Computed values

formula  symmetry  functional  estimated Vickers hardness (empirical correlation) [GPa]  polycrystalline longitudinal sound velocity [km/s]  transverse wave speed cT in a polycrystalline solid [km/s]  Debye temperature ΘD from the average sound velocity [K]  measured
Ge  -  r2SCAN meta-GGA  8.304  5.260  3.231  373.9  microindentation hardness = 800 kgf/mm² (single crystal), longitudinal speed of sound = 5.41 km/s, transverse speed of sound = 3.1 km/s (293 K), Debye temperature = 362 K (value at 0 K)
zinc-blende InSb  F-43m  PET-MAD-S 1.6 (machine-learned potential)  3.229  3.605  1.951  198.2  Knoop hardness = 223 kgf/mm² (zincblende, 300 K), longitudinal speed of sound = 3.8 km/s, transverse speed of sound = 1.91 km/s (293 K), Debye temperature = 200 K (calorimetric, limit at 0 K)
GaAlPSb  I-4m2  DFT (PBEsol)  5.645  5.212  2.961  338.4  -
GaSb  -  PET-MAD-S 1.6 (machine-learned potential)  4.338  3.976  2.286  246.2  Knoop hardness = 4.48 GPa (sphalerite, varies by 0.27 GPa with indenter orientation), longitudinal speed of sound = 4.26 km/s (298 K), transverse speed of sound = 2.52 km/s, Debye temperature = 265 K